Compound; Symmetry; Functional; Calculated min. direct gap (incl. SOC) [eV]
monoclinic CdKSbSe3; No. 11; r²SCAN+rVV10; 1.57
tetragonal AlCu2BiSe4; No. 121; r²SCAN+rVV10; 0.56
rhombohedral ScNa2KI6; No. 146; r²SCAN+rVV10; 2.53
BaSr2SnS4; Imma; r²SCAN+rVV10; 2.29
tetragonal La2GeWO8; No. 82; r2SCAN meta-GGA; 3.66
monoclinic SbH4PO4F6; No. 15; r²SCAN+rVV10; 5.40
Ba10N5ICl4; R-3m; r²SCAN+rVV10; 1.17
monoclinic AgYRaS3; No. 12; r²SCAN+rVV10; 1.39
cubic Na6O5PI; No. 216; r2SCAN meta-GGA; 3.19
rhombohedral SnCu2Cl6; No. 146; r²SCAN+rVV10; 0.93
tetragonal Sn2KI5; No. 140; r²SCAN+rVV10; 1.51
BaGaIO6; P312; r2SCAN meta-GGA; 3.36
monoclinic UTeO6; No. 14; r2SCAN meta-GGA; 1.73
monoclinic YTlSi2O6; No. 15; r2SCAN meta-GGA; 4.51
orthorhombic AlCuBi2S5; No. 36; r2SCAN meta-GGA; 0.59
monoclinic SrPtP2O8; No. 15; r2SCAN meta-GGA; 2.40